Simulation summary

[harmonic transition-state theory on RPBE//rev-vdW-DF2] scission of surface-bound Mo(CH₂CHCH₂)(CO) into surface-bound Mo(CO) and CH₂CHCH₂ on Mo(111) (remark: the saddle has no imaginary mode on a rigid slab; DFT didn't follow the whole path): lg(k_fwd/s⁻¹) at 200 °C = 5.0, lg(k_fwd/s⁻¹) at 300 °C = 6.4, lg(k_fwd/s⁻¹) at 400 °C = 7.5, log10 of the reverse reaction rate per site in s⁻¹ at unit coverages and 300 °C = 9.1
[harmonic transition-state theory on rev-vdW-DF2] scission of surface-bound CH₂C(O)CHCC into surface-bound CCCHCO and CH₂ on Ru(101̄1) (remark: this method missed its lab check on barriers): lg(k_fwd/s⁻¹) at 200 °C = 3.8, lg(k_fwd/s⁻¹) at 300 °C = 5.5, lg(k_fwd/s⁻¹) at 400 °C = 6.7, log10 of the reverse reaction rate per site in s⁻¹ at unit coverages and 300 °C = 4.9